Calculated properties

Compound	Symmetry	Theory	Remark	Result
triclinic Sr2B2S5	P1, triclinic	r2SCAN and r2SCAN+rVV10	signs depend on the cell's orientation	r53 -2.52 pm/V; r31 -1.89 pm/V; r32 -1.54 pm/V; r13 -1.49 pm/V; r43 -1.34 pm/V; r21 1.08 pm/V
triclinic SrAsO3	P1, triclinic	r2SCAN meta-GGA	signs depend on the cell's orientation	r41 -2.70 pm/V; r52 -1.62 pm/V; r63 -1.51 pm/V; r32 0.91 pm/V; r62 -0.77 pm/V; r11 0.70 pm/V
orthorhombic BaCaGa4O8	Imm2, orthorhombic	r2SCAN meta-GGA	signs depend on the cell's orientation	r51 -1.33 pm/V; r13 -1.16 pm/V; r33 1.11 pm/V; r42 -0.85 pm/V; r23 -0.81 pm/V
orthorhombic Sr2LaTaN4	Pmn2_1, orthorhombic	r2SCAN meta-GGA	signs depend on the cell's orientation	r33 7.48 pm/V; r23 -3.28 pm/V; r13 -3.11 pm/V; r42 -1.74 pm/V; r51 -1.40 pm/V
orthorhombic Be2PN3	Cmc2_1, orthorhombic	r2SCAN meta-GGA	signs depend on the cell's orientation	r33 0.81 pm/V; r13 0.17 pm/V; r51 0.16 pm/V; r42 0.11 pm/V; r23 0.11 pm/V
monoclinic AlPO4	C2, monoclinic	r2SCAN meta-GGA	signs depend on the cell's orientation	r63 0.01 pm/V; r52 0.00 pm/V
TlVO2(SO4)·3H2O	P21	r2SCAN meta-GGA	signs depend on the cell's orientation	r22 -6.13 pm/V; r61 -6.02 pm/V; r32 4.06 pm/V; r12 -3.21 pm/V; r43 3.03 pm/V; r41 1.41 pm/V
orthorhombic BaSrZnP2	Cmc2_1, orthorhombic	r2SCAN and r2SCAN+rVV10	signs depend on the cell's orientation	r33 2.00 pm/V; r23 -0.81 pm/V; r13 -0.69 pm/V; r51 -0.54 pm/V; r42 -0.12 pm/V